Simulation summary

ThPtAl3 (I4mm), neutral Al vacancy / r2SCAN meta-GGA / change of the net moment by a vacancy: 0.00 μB
YAg2Zn3(11-22) slab (P6/mmm, no. 191) / r2SCAN meta-GGA / work function: 4.01 eV